formula	space group	case	theory	remark	result
VCrPd6	P4/mmm	-	MVS	-	density of states within about 0.4 eV of the Fermi level 1.060 states/eV per atom; spin polarisation near the Fermi level 53.50 %; largest spin moment on one atom 3.582 μB
L21 MnCu2Al	-	Si-for-Al substitution, with 12.5% silicon	PBEsol+DMFT	-	largest lasting moment of a d shell in the paramagnet 3.347 μB; largest instantaneous moment of a d shell 3.519 μB
Hf4AuZnC2	P-6m2	(11-20) surface, 4.9 Å film	HSE06	-	calculated band gap 0.0 eV
Ba3MgAg2	P4/mmm	(110) surface, 8.6 Å film	HSE06	doubtful: it includes the strain energy of another functional's geometry	surface energy 0.4 J/m²
Ca2Pd2Si	Fdd2	Ta-for-Ca substitution, 1-in-12 replacement	r2SCAN+rVV10	doubtful: it includes the strain energy of another functional's geometry	substitution energy 3.4 eV
FeRhAl2	P4/mmm	-	PBEsol	without LO-TO splitting	highest zone-center phonon frequency 396 cm⁻¹
PdCuSn	I4/mmm	neutral Sn-on-Cu antisite, 30-atom cell	PBEsol	-	density of states within about 0.4 eV of the Fermi level 0.326 states/eV per atom
Co3Ag2	P3m1	-	PET-OMat-S (machine-learned potential)	-	shear modulus (Hill average) 41.61 GPa; Young's modulus (Hill average) 113.1 GPa; elastic constant C11 219.9 GPa; elastic constant C12 123.3 GPa; elastic constant C13 80.10 GPa; elastic constant C33 205.8 GPa
KAg3ClF5	Pm	-	PBEsol	doubtful: the cell and its end members may not have kept one structure	energy of mixing from KAg3Cl6 and KAg3F6 in the Cmmm structure 12.65 meV/atom
(0 0 1)-oriented TiAl8 surface	I4/mmm	thickness t = 3.9 Å	GAM	doubtful	density of states within about 0.2 eV of the Fermi level 0.601 states/eV per atom
Ba2Cu2Cd2S5	C2/m	Ni-for-Cu substitution, 1-in-6 replacement	HSE06	doubtful: it includes the strain energy of another functional's geometry	substitution energy -0.1 eV
Bi3AsS3	P2_1/m	-	PBEsol	-	volume 26 Å³ per atom
CuTiGe	P6_3mc	neutral Cu monovacancy, 36-atom supercell, referenced to the pure elements	SOGGA	doubtful: it includes the strain energy of another functional's geometry	formation energy 0.6 eV
ZnTe	P6_422	Ni-for-Zn substitution, 1-in-12 replacement	r²SCAN	doubtful: the moment doesn't fit the electron count, so bands are partly filled on this k-mesh	net spin moment of the cell 1.887 μB; largest spin moment on one atom 1.159 μB
(10-10)-oriented Cs2PbF6 surface	P-3m1	thickness t = 11.1 Å	r2SCAN+SOC	-	ionization potential 7.8 eV
Ti4TaRu3Al2	P4mm	-	r²SCAN	-	calculated band gap 0.0 eV
(1 1 0)-oriented CaNiGa2 surface	Cmcm	thickness t = 7.4 Å	HSE06	doubtful: it includes the strain energy of another functional's geometry	surface energy 1.2 J/m²
(0 1 0)-oriented Ca2PF surface	Pmmn	thickness t = 6.4 Å	r²SCAN	-	surface energy 0.9 J/m²
chalcopyrite CuGaTe2	I-42d	Bi-for-Cu substitution, 1-in-8 replacement	r²SCAN	-	lattice constant a 6.129 Å; lattice constant c 12.27 Å; mean distance from the doped site to its 4 nearest neighbours 3.041 Å; change in volume per atom 5.408 %
(1 0 0)-oriented Mg2YAu2 surface	I4/mmm	thickness t = 8.1 Å	WC	-	work function 3.2 eV
(1 1 0)-oriented Rh8Cu surface	I4/mmm	thickness t = 5.6 Å	HSE06	-	work function 4.9 eV
MgCu2SiS3Se	Cm	Br-for-S substitution (site 2 of 2), 1-in-12 replacement	r²SCAN	-	net spin moment of the cell 1 μB; largest spin moment on one atom 0.267 μB
(1 0 0)-oriented Ni2InSn2 surface	Pmmn	thickness t = 8.8 Å	TM	doubtful: it includes the strain energy of another functional's geometry	surface energy 1.0 J/m²
BaZnAlSi2	I-4m2	Co-for-Si substitution, with 10% cobalt	HSE06	-	density of states within about 0.4 eV of the Fermi level 0.244 states/eV per atom
Ta2Rh2In	-	(001) slab, ~8 Å thick, indexed on the ordered crystal's axes, outermost Ta replaced by V	rVV10	-	work function 4.1 eV
Y3ScO6	Cmc2_1	neutral Y on the Sc site, 40-atom supercell, referenced to the pure elements	PBEsol	-	formation energy 0.4 eV
CrMnSe4	P2/m	-	r2SCAN+rVV10	-	volume 21 Å³ per atom
(1 0 0)-oriented IrPt4Pd3 surface	I4/mmm	thickness t = 3.9 Å	HSE06	doubtful	density of states within about 0.2 eV of the Fermi level 0.983 states/eV per atom
Sc2PtSn	P4/mmm	(110) surface, 9.3 Å film	vdW-DF	doubtful: it includes the strain energy of another functional's geometry	surface energy 0.9 J/m²
Ti5Cu2Al3	P-1	neutral Ti on the Al site (next to 3 Al, 1 Cu and 8 Ti), 30 atoms/cell	BEEF-vdW	-	density of states within about 0.4 eV of the Fermi level 1.012 states/eV per atom
Y3Sc2Sb3	P6_3/mcm	-	HSE06	-	density of states within about 0.4 eV of the Fermi level 0.606 states/eV per atom
stannite Cu2ZnGeSe4	I-42m	Nb-for-Cu substitution, 1-in-8 replacement	r²SCAN	-	calculated gap between filled and empty levels 0.000 eV